DFT results

We ran r2SCAN on AgCaZn4 in F-43m and found that its mean density of states in a window of roughly ±0.4 eV centred on EF is 0.379 states/eV per atom.